Within PBEsol on r2SCAN geometries, Bi-for-Ni substitution in amorphous Ni50Ta50 (sample mean, one value per site) (remark: not checked against measurements; a learned potential made the glass; some hops end in hardly any well; only 1 site gave a value; sites were chosen for an easy hop of the host's atom) is found to have a barrier to hop into a neighbouring Ni vacancy of 2.56 eV.